Computed values

Calculations on Sn_Zn near the a-Al2O3/a-InGaZn4O7 interface (2.7 Å into the amorphous InGaZn4O7 from interface 2, at a site bonded to 4 O, Fermi level at the VBM of amorphous InGaZn4O7, against grey Sn and hcp Zn) with HSE06 hybrid DFT (remark: one site in one model; not converged with the cell's size; a hybrid's energy for a metal is a doubtful reference; not checked against measurements) yield a ΔHf (q = 0) of 1.36 eV.
With optB88-vdW//rev-vdW-DF2, we obtain for H(ads) on Ir(111) carrying 1.9 preadsorbed hfac ligands per square nanometre (1.61 nm² cell, hfac: hexafluoroacetylacetonate) (remark: the same calculation in rev-vdW-DF2 missed its lab check on clean surfaces) a ΔEf (vs. H2(g)) of -0.44 eV.
Calculations on O-vacancy defect near the interface of an amorphous La2O3 film on amorphous SiO2 (0.5 Å into the amorphous La2O3 from interface 1, at a site bonded to 2 La + 1 Si, Fermi level at the VBM of amorphous La2O3, against O2 molecules) with r2SCAN meta-GGA (remark: one site in one model; not converged with the cell's size; not checked against measurements) yield a ΔHf (q = +1) of 4.08 eV.
Calculations on atomic H adsorbed on Si-terminated Mo3Si(110) precovered with 14.8 H per nm² (1.35 nm² cell) with r2SCAN+rVV10//rev-vdW-DF2 (remark: the same calculation in rev-vdW-DF2 missed its lab check on clean surfaces) yield a ΔEf (vs. H2(g)) of -0.29 eV and a change in adsorption energy relative to the clean surface (positive = weaker binding) of -0.14 eV.
With HSE06 (relaxed in HSE06), we obtain for N on O's site in amorphous In-Ga oxide (In:Ga = 1:5) (mean over sites, Fermi level at the conduction band minimum, against ½N2 and ½O2) (remark: a learned potential made the glass; not checked against measurements, and a related check on crystals missed) a charged-state formation energy (q = +1) of 5.88 eV, a charged-state formation energy (q = 0) of 4.57 eV and a charged-state formation energy (q = -1) of 3.41 eV.
Calculations on SiHCl2 adsorbed on Co/Si-terminated CoSi(100) precovered with 1.3 iPr-amd per nm² (1.56 nm² cell, iPr-amd: N,N'-diisopropylacetamidinate) with r2SCAN+rVV10//rev-vdW-DF2 (remark: the same calculation in rev-vdW-DF2 missed its lab check on clean surfaces; the slab's lower magnetic state isn't used) yield an energy of formation from HCl(g), SiH4(g) and H2(g) of -3.67 eV.
Calculations on Al(CH3)2 on Al/Sc-terminated Al3Sc(111) in the presence of preadsorbed iodine (5.2 × 10¹⁴ atoms/cm²) (1.16 nm² cell) with rev-vdW-DF2 (remark: this method missed its lab check on clean surfaces; the layer rearranges into a higher form than its reference, and a lower one may exist) yield an E_form (ref. Al(s), CH4(g), H2(g)) of 0.63 eV and a change in adsorption energy relative to the clean surface (positive = weaker binding) of 0.34 eV.
Calculations on ring fragment cyclo[C(CH3)(SiH2)CHCHCHCH] on Si-terminated ZrSi2(021), axes c < a < b with RPBE//rev-vdW-DF2 (remark: the same calculation in rev-vdW-DF2 missed its lab check) yield an energy of formation from CH4(g), SiH4(g) and H2(g) of 7.30 eV.
Calculations on adsorbed Al(Me-amd)(CH3) on RuAl(110) with Al/Ru termination (Me-amd: N,N'-dimethylacetamidinate) with RPBE//rev-vdW-DF2 (remark: the same calculation in rev-vdW-DF2 missed its lab check) yield an E_f (vs. Al(s), CH4(g), NH3(g), H2(g)) of 4.38 eV.
With HSE06 hybrid DFT, we obtain for interstitial H near the HfO2/Si(001) interface (0.8 Å into the amorphous HfO2 from interface 2, the lower (001) face of Si against HfO2, bonded to 1 O at charge +1, bonded to 2 Hf at charge -1, Fermi level at the VBM of Si, against H2 molecules) (remark: one site in one model; not checked against measurements) a ΔHf (q = +1) of -0.68 eV.
Calculations on O interstitial in amorphous In-Ga-Zn-O (In:Ga:Zn = 2:1:3) (at a site where it rests at charge 0 as a peroxide ion, with O bonded to Zn at 1.95 Å, Zn at 2.13 Å, In at 2.24 Å, and O bonded to Zn at 2.02 Å, Ga at 2.16 Å, Zn at 2.47 Å, Fermi level at the conduction band minimum, against ½O2) with HSE06 (relaxed in HSE06) (remark: a learned potential made the glass; not checked against measurements, and a related check on crystals missed; one site in one model; a lower form of another sort isn't counted) yield a charged-state formation energy (q = -1) of 0.66 eV.
Calculations on a single In vacancy near where Al2O3 meets the As-terminated (001) face of In0.5Ga0.5As (8.4 Å into the In0.5Ga0.5As from interface 2, the lower As-terminated (001) face of In0.5Ga0.5As against Al2O3, at a site bonded to 4 As, Fermi level at the VBM of In0.5Ga0.5As, against tetragonal In) with HISS (remark: one site in one model; the defect moves or rebonds away from this site; a hybrid's energy for a metal is a doubtful reference; not checked against measurements) yield a ΔHf (q = +3) of 2.80 eV, a ΔHf (q = +2) of 3.26 eV and a ΔHf (q = 0) of 4.27 eV.
With r2SCAN meta-GGA, we obtain for an As vacancy near the interface of pseudomorphic In0.5Al0.5As on In0.5Ga0.5As(001) (3.7 Å into the In0.5Ga0.5As from interface 1, at a site bonded to 2 Ga + 2 In, Fermi level at the VBM of In0.5Ga0.5As, against grey As) (remark: one site in one model; the defect moves or rebonds away from this site; not converged with the cell's size; not checked against measurements) a ΔHf (q = -3) of 4.93 eV.
Calculations on SiHCl2 adsorbed on Ni/Si-terminated NiSi(111) precovered with 1.3 iPr-amd per nm² (1.54 nm² cell, iPr-amd: N,N'-diisopropylacetamidinate) with r2SCAN+rVV10//rev-vdW-DF2 (remark: the same calculation in rev-vdW-DF2 missed its lab check on clean surfaces) yield an energy of formation from HCl(g), SiH4(g) and H2(g) of -2.80 eV.
With HISS, we obtain for N on O's site near the interface of SiO2 on the polar faces of GaN (1.3 Å into the amorphous SiO2 from interface 1, the Ga face, (0001), of GaN against SiO2, at a site bonded to 1 Ga + 1 Si, Fermi level at the VBM of GaN, against N2 molecules and O2 molecules) (remark: one site in one model; not checked against measurements) a ΔHf (q = +1) of 3.67 eV, a ΔHf (q = 0) of 5.13 eV and a ΔHf (q = -1) of 7.85 eV.
With HISS, we obtain for the Si vacancy near the interface of a SiO2 layer on 4H-SiC(11-20) (0.7 Å into the 4H-SiC from interface 1, at a site bonded to 3 C + 1 O, Fermi level at the VBM of 4H-SiC, against Si) (remark: one site in one model; the defect moves or rebonds away from this site; includes a wider rearrangement of the stack; its rebonding leaves an atom further out short of a bond; not checked against measurements) a ΔHf (q = -1) of 9.18 eV.
With rev-vdW-DF2, we obtain for atomic O adsorbed on Ru(10-15) precovered with 1.2 dmpd per nm² (1.69 nm² cell, dmpd: 2,4-dimethylpentadienyl) (remark: this method missed its lab check on clean surfaces) a formation energy referenced to gas-phase H2O and H2 of -0.79 eV.
With optB88-vdW//rev-vdW-DF2, we obtain for CH3CH(CH3)NC(CH2)NCH(CH3)CH3 adsorbed on CoSi2(110) exposing both Co and Si atoms (remark: the same calculation in rev-vdW-DF2 missed its lab check) an energy of formation from CH4(g), NH3(g) and H2(g) of 5.59 eV.
With r2SCAN meta-GGA, we obtain for the N_O defect near the Al2O3-on-GaN(0001) interface (4.6 Å into the amorphous Al2O3 from interface 2, the N face, (000-1), of GaN against Al2O3, at a site bonded to 3 Al, Fermi level at the VBM of GaN, against N2 molecules and O2 molecules) (remark: one site in one model; not checked against measurements) a ΔHf (q = +1) of 4.66 eV, a ΔHf (q = 0) of 5.01 eV and a ΔHf (q = -1) of 6.19 eV.
With RPBE//rev-vdW-DF2, we obtain for AlH(CH3) adsorbed on Ta-precovered (17.9 nm⁻²) Al-terminated Al3Ta(110) (1.4 nm² cell) (remark: the same calculation in rev-vdW-DF2 missed its lab check on clean surfaces; an adsorbed state may be short-lived) a formation energy from bulk Al and gaseous CH4 of -1.18 eV and a change in adsorption energy relative to the clean surface (positive = weaker binding) of -1.56 eV.
With r2SCAN meta-GGA, we obtain for a-Ga-Zn-O (Ga:Zn = 5:1) containing an O_i defect (at a site where it rests at charge 0 as a peroxide ion, with O bonded to Ga at 2.00 Å, Zn at 2.32 Å, and O bonded to Ga at 1.89 Å, Ga at 1.93 Å, Fermi level at the conduction band minimum, against ½O2) (remark: a learned potential made the glass; not checked against measurements, and a related check on crystals missed; one site in one model) a charged-state formation energy (q = -2) of -2.22 eV.
Calculations on SiHI2 adsorbed on Si/Ti-terminated Ti5Si3(0001) with r2SCAN+rVV10//rev-vdW-DF2 (remark: the same calculation in rev-vdW-DF2 missed its lab check; run without spin, with rev-vdW-DF2's change with spin added; the program warned about an electronic state; some starts fell apart, so it may be short-lived) yield an energy of formation from HI(g), SiH4(g) and H2(g) of -4.58 eV.
Calculations on the H adatom on I-precovered, Si-terminated NiSi2(111) (6.1 I/nm²) (1.15 nm² cell) with RPBE//rev-vdW-DF2 (remark: the same calculation in rev-vdW-DF2 missed its lab check on clean surfaces) yield a ΔEf (vs. H2(g)) of -0.12 eV and a change in adsorption energy relative to the clean surface (positive = weaker binding) of 0.10 eV.
With rev-vdW-DF2, we obtain for dmap adsorbed on Al/Cu-terminated θ-CuAl2(101) (dmap: 1-dimethylamino-2-propoxide) (remark: this method missed its lab check) a formation energy w.r.t. CH4(g) + H2O(g) + NH3(g) + H2(g) of 2.39 eV.
With HISS, we obtain for an O vacancy near the interfaces of HfO2 over SiO2 on Si(001) (0.1 Å into the amorphous HfO2 from interface 3, the second interface of SiO2 with HfO2, at a site bonded to 2 Hf + 1 Si, Fermi level at the VBM of Si, against O2 molecules) (remark: one site in one model; a lower structure may be missing; not checked against measurements) a ΔHf (q = +2) of 5.44 eV.
Calculations on Cl on O's site in amorphous In-Ga-Zn oxide (In:Ga:Zn = 4:1:1) (at an O site originally bonded to Ga at 2.00 Å, Zn at 2.07 Å, In at 2.27 Å, In at 2.30 Å, Fermi level at the conduction band minimum, against ½Cl2 and ½O2) with HISS (remark: a learned potential made the glass; not checked against measurements; one site in one model) yield a charged-state formation energy (q = +1) of 1.24 eV.
With r2SCAN+rVV10//rev-vdW-DF2, we obtain for Ni(CH3C(CH2)CH3)(tmeda)Cl adsorbed on Al-terminated Ni2Al3(10-11) (tmeda: tetramethylethylenediamine) (remark: the same calculation in rev-vdW-DF2 missed its lab check; may include the slab's own magnetism; a pose with a barely broken bond is lower; some starts fell apart, so it may be short-lived) a formation energy (reference states: Ni(s), CH4(g), NH3(g), HCl(g), H2(g)) of 7.87 eV.
With HSE06 (relaxed in HSE06), we obtain for a-Ga-Zn-O (Ga:Zn = 1:1) containing an O_i defect (at a site where it rests at charge 0 as a peroxide ion, with O bonded to Ga at 1.93 Å, Zn at 2.02 Å, and O bonded to Zn at 1.96 Å, Zn at 1.96 Å, Fermi level at the conduction band minimum, against ½O2) (remark: a learned potential made the glass; not checked against measurements, and a related check on crystals missed; one site in one model; may include the glass's own relaxation) a charged-state formation energy (q = 0) of 1.39 eV, a charged-state formation energy (q = -1) of 0.13 eV and a charged-state formation energy (q = -2) of -1.48 eV.
With r2SCAN+rVV10, we obtain for an O vacancy in the near-interface region of amorphous Al2O3 on a single MoS2 layer (4.4 Å into the amorphous Al2O3 from interface 1, at a site bonded to 3 Al, Fermi level at the VBM of monolayer MoS2, against O2 molecules) (remark: one site in one model; includes a wider rearrangement of the stack; not converged with the cell's size; a lower structure may be missing; not checked against measurements) a ΔHf (q = +2) of 2.38 eV.
Calculations on O-vacancy defect near the interface between HfO2 and GaAs(110) (2.0 Å into the amorphous HfO2 from interface 1, the upper (110) face of GaAs against HfO2, at a site bonded to 3 Hf, Fermi level at the VBM of GaAs, against O2 molecules) with HSE06 hybrid DFT (remark: one site in one model; not checked against measurements) yield a ΔHf (q = +1) of 5.77 eV, a ΔHf (q = 0) of 6.28 eV, a ΔHf (q = -1) of 7.78 eV and a ΔHf (q = -2) of 8.61 eV.
With r2SCAN meta-GGA, we obtain for interstitial Zn near the interface of amorphous SiO2 on amorphous InGaZnO4 (model 2) (0.7 Å into the amorphous SiO2 from interface 1, bonded to 4 O at charge +2, bonded to 4 O at charge 0, Fermi level at the VBM of amorphous InGaZnO4, against hcp Zn) (remark: one site in one model; not checked against measurements) a ΔHf (q = +1) of -1.46 eV.
Calculations on In_P near the Al2O3/In-terminated InP(001) interface (1.1 Å into the InP from interface 2, the lower cation-terminated (001) face of InP against Al2O3, at a site bonded to 4 In, Fermi level at the VBM of InP, against tetragonal In and black P) with r2SCAN meta-GGA (remark: one site in one model; includes a wider rearrangement of the stack; not checked against measurements) yield a ΔHf (q = +4) of 0.15 eV, a ΔHf (q = +3) of 0.36 eV, a ΔHf (q = +2) of 0.27 eV, a ΔHf (q = +1) of 0.98 eV, a ΔHf (q = 0) of 1.54 eV and a ΔHf (q = -2) of 3.91 eV.